Calculated properties

compound; symmetry; functional; lowest ω_opt(Γ) (< 0 if imaginary) [cm^-1]
PdNiSi2; P21; PET-OMat-S (machine-learned potential); 76.53
tetragonal MoGeSi; I4mm; DFT (PBEsol); 201.1
monoclinic In2Sc2YN5; C2/m; DFT (PBEsol); 113.7
orthorhombic Zn3SeTe2; Imm2; Stillinger-Weber (force field); 76.57
orthorhombic BiLiCl2Br2; Cmmm; PBEsol+D3(BJ); -26.39
VNbCN; P3m1; DFT (PBEsol); 214.7
monoclinic Sc4YN5; C2/m; DFT (PBEsol); 182.4
Bi2Te2S; R-3m; PBE+D3(BJ); 40.87